First-principles data

Formula & Symmetry & Case & Functional & Remark & e²Qq/h (¹⁴N) [MHz] & Atomic spin population (Voronoi partitioning) [electrons] \\
\hline
beta-Si3N4 & P63/m & Sb on N's site, charge +1, spin 1/2, on the N site with 3 Si at a mean 1.74 Å, about Cs symmetry, nucleus: N with 3 Si at 1.75 to 1.76 Å, 2.69 Å from the atom with the most spin, mean of 2 alike & r2SCAN on HSE06 geometries & this charge is never the stable one & -2.04 & 0.125 \\
wurtzite aluminium nitride & - & defect pair of the H interstitial and a missing Al atom, charge +1, spin 3/2, about Cs symmetry, nucleus: N with 4 Al at 1.89 Å, 2.88 Å from the atom with the most spin, mean of 2 alike & r2SCAN on HSE06 geometries & a state with opposed spins is lower; the ground state is unsure & 0.23 & 0.051 \\